Computed values

hexagonal SnNi<sub>3</sub>, at 600 K by DFT-r2SCAN (remark: metallic, and in good metals electrons carry most of the heat; by r2SCAN, their part is 64 W/(m K) at 300 K; the lattice part leaves out scattering by electrons, so may be too high) => lattice thermal conductivity 3.3 W/(m K), isotopically pure lattice thermal conductivity 3.3 W/(m K), lattice thermal conductivity in 100 nm grains 2.8 W/(m K), lattice thermal diffusivity 1.0 mm²/s, isochoric heat capacity 3.25 MJ/(m³ K), heat capacity weighted anharmonic linewidth percent of frequency 3.3
zinc hydrogen sulfate (Zn(HSO<sub>4</sub>)<sub>2</sub>) (space group P2<sub>1</sub>/c, monoclinic) by DFT-r2SCAN => strongest infrared line 3184 cm-1, strongest infrared line's intensity 3304 km/mol, total infrared intensity 11251 km/mol, highest polar longitudinal frequency 3272 cm-1
vlasovite (ZrNa<sub>2</sub>Si<sub>4</sub>O<sub>11</sub>) (space group C2/c, monoclinic) by DFT-r2SCAN => formation energy -3.01 eV/atom
UO2(IO3)2 (space group P21/c) by DFT-r2SCAN => highest polar longitudinal frequency 962 cm-1
RhInO<sub>3</sub> perovskite, electrons by r2SCAN + spin-orbit coupling (remark: The undoped crystal's own electrons and holes change the coefficient by 10 μV/K or more up to 10¹⁹ per cm³ at 900 K, and the second set's often at heavier doping and lower temperature too. Those values hang on the gap, and on giving electrons and holes the same relaxation time. r2SCAN usually makes a gap too narrow. HSE06 gives these bands a gap of 2.17 eV) => Seebeck coefficient at 600 K (doping 1e+18 per cm³) -710 μV/K, Seebeck coefficient at 600 K (doping 1e+19 per cm³) -515 μV/K, Seebeck coefficient at 600 K (doping 1e+20 per cm³) -330 μV/K, Seebeck coefficient at 600 K (doping 1e+21 per cm³) -168 μV/K
monopotassium phosphoramidate (KPO<sub>3</sub>NH<sub>3</sub>) (space group P2<sub>1</sub>/c, monoclinic) by DFT-r2SCAN => highest phonon frequency 3104 cm-1, highest longitudinal phonon frequency at gamma 3104 cm-1, mean phonon frequency 896 cm-1, Debye temperature of the mean phonon frequency 1719 K, widest phonon gap 1301 cm-1, zero point energy 166.7 meV/atom
RuNdBa<sub>2</sub>O<sub>6</sub> (space group Fm-3m, cubic) by DFT-HSE06 => electronic permittivity 5.02, refractive index 2.24, birefringence 0.000, reflectance below the gap 0.147, electronic polarisability 21.1 Å³ per formula unit
AgNa<sub>2</sub>F<sub>4</sub> (space group P2<sub>1</sub>/c, monoclinic), at 300 K by DFT-r2SCAN => lattice thermal conductivity 2.6 W/(m K), isotopically pure lattice thermal conductivity 2.6 W/(m K), lattice thermal conductivity in 100 nm grains 2.2 W/(m K), lattice thermal diffusivity 0.94 mm²/s, isochoric heat capacity 2.73 MJ/(m³ K), heat capacity weighted anharmonic linewidth percent of frequency 4.8